Computed values

According to r²SCAN, As-site Si in trigonal Ga$_6$N$_2$P$_3$As [P3m1, No. 156] (substituted fraction x = 1/4) (remark: doubtful: the moment doesn't fit the electron count, so bands are partly filled on this k-mesh) has a total magnetization of the cell of 0.556 Bohr magnetons and a largest atomic spin magnetic moment of 0.105 Bohr magnetons. According to PBEsol, neutral antisite In on the As sublattice (site 3 of 3) in orthorhombic GaInAsSb [Pmm2, No. 25] (supercell size: 24 atoms) (remark: doubtful) has a total magnetization of the cell of 0.219 Bohr magnetons and a largest atomic spin magnetic moment of 0.024 Bohr magnetons. According to r²SCAN, Ga substituting for Zn (site 2 of 2) in Zn3MoN4 [Pmn21] (1 in 12) has a total magnetization of the cell of 1 Bohr magnetons and a largest atomic spin magnetic moment of 0.163 Bohr magnetons. At the PBEsol level, Ti-site Er (6-fold site) in TiO$_2$-B (substituted fraction x = 1/12) shows a total magnetization of the cell of 4 Bohr magnetons and a largest atomic spin magnetic moment of 3.102 Bohr magnetons. At the r²SCAN level, Zr-site vanadium in monoclinic ZrGe$_2$O$_6$ [C2/c, No. 15] (substituted fraction x = 1/4) shows a total magnetization of the cell of 1 Bohr magnetons and a largest atomic spin magnetic moment of 0.834 Bohr magnetons. At the PBEsol+U level, Sc-site Pb in rhombohedral Sc$_6$TeO$_{12}$ [R$\bar{3}$, No. 148] (substituted fraction x = 1/12) shows a total magnetization of the cell of 0.929 Bohr magnetons and a largest atomic spin magnetic moment of 0.250 Bohr magnetons. According to r2SCAN+rVV10, O-site N (4-fold site) in rhombohedral CoBaSe$_2$O$_8$ [R$\bar{3}$, No. 148] (substituted fraction x = 1/24) has a total magnetization of the cell of 10 Bohr magnetons and a largest atomic spin magnetic moment of 2.807 Bohr magnetons. According to PBEsol, a neutral Ca-site vacancy in monoclinic CaGeP$_2$O$_8$ [C2/c, No. 15] (supercell size: 48 atoms) (remark: doubtful: the cell isn't fully relaxed) has a total magnetization of the cell of 1.348 Bohr magnetons and a largest atomic spin magnetic moment of 0.174 Bohr magnetons.